Computed values

At the DFT (PBEsol) level, LiTlGe in P6_3mc, no. 186 shows an average DOS within approximately ±0.2 eV of the Fermi level of 0.182 states/eV per atom. According to DFT (r2SCAN), cubic VC (constrained to the VN lattice) has an average DOS within approximately ±0.2 eV of the Fermi level of 0.517 states/eV per atom and a mean carrier speed at the Fermi energy of 5.049 10⁵ m/s. At the DFT (PBEsol) level, Zr3CN2 in Immm shows an average DOS within approximately ±0.2 eV of the Fermi level of 0.293 states/eV per atom. According to DFT (PBEsol), Zr2Si3C3Sn2 in R3m, no. 160 (constrained to the Ti2Si3C3Sn2 lattice) has an average DOS within approximately ±0.2 eV of the Fermi level of 0.264 states/eV per atom. According to DFT (r2SCAN), Cs2TiPCl in P-6m2, no. 187 has an average DOS within approximately ±0.2 eV of the Fermi level of 0.536 states/eV per atom, a spin polarization near the Fermi level of 83.53 % and a largest local spin magnetic moment μ_spin of 1.323 Bohr magnetons. According to WC, TiP-type ZrAs in P63/mmc has an average DOS within approximately ±0.2 eV of the Fermi level of 0.307 states/eV per atom, a Hill shear modulus of 71.72 GPa, an E_VRH of 182.0 GPa, a C11 of 190.5 GPa, a C12 of 90.02 GPa and a C13 of 101.8 GPa. According to GFN1-xTB (tight binding), a two-dimensional structure of NbMoS4 has an average DOS within approximately ±0.2 eV of the Fermi level of 0.850 states/eV per atom. According to optB88-vdW, Ni4GeSi3 in Pm has an average DOS within approximately ±0.2 eV of the Fermi level of 0.266 states/eV per atom. According to DFT (PBEsol), B19 AuCd in Pmma, no. 51 has an average DOS within approximately ±0.2 eV of the Fermi level of 0.302 states/eV per atom and a mean carrier speed at the Fermi energy of 11.54 10⁵ m/s. At the BLYP level, Ag2PdSn in Pm, no. 6 shows an average DOS within approximately ±0.2 eV of the Fermi level of 0.399 states/eV per atom. At the rSCAN level, MgHfOs2C4 in P4mm shows an average DOS within approximately ±0.2 eV of the Fermi level of 0.482 states/eV per atom. At the DFT (PBE) level, FeCo3 in Pmmm, no. 47 shows an average DOS within approximately ±0.2 eV of the Fermi level of 0.952 states/eV per atom, a mean carrier speed at the Fermi energy of 3.169 10⁵ m/s, a spin polarization near the Fermi level of -56.17 % and a largest local spin magnetic moment μ_spin of 2.493 Bohr magnetons. According to rev-vdW-DF2, PdMoTe4 in P-3m1, no. 164 has an average DOS within approximately ±0.2 eV of the Fermi level of 0.654 states/eV per atom. According to LAK, Nb2WMo2 in R-3m, no. 166 (-3% (0001) biaxial strain) has an average DOS within approximately ±0.2 eV of the Fermi level of 0.473 states/eV per atom. At the DFT (PBEsol) level, NbC2 in P6/mmm, no. 191 (constrained to the NbB2 lattice) shows an average DOS within approximately ±0.2 eV of the Fermi level of 0.508 states/eV per atom and a mean carrier speed at the Fermi energy of 7.628 10⁵ m/s. At the DFT (PBE) level, YAgO2 in P-6m2 (started as P-6m2) (remark: doubtful) shows an average DOS within approximately ±0.2 eV of the Fermi level of 0.111 states/eV per atom.